{"formula": "Ho5TeS4", "sg": "R-3m", "xc": "r2SCAN", "density [g/cm³]": 8.17, "energy above competing phases [meV/atom]": 30, "states at Fermi level [per eV per atom]": 0.49}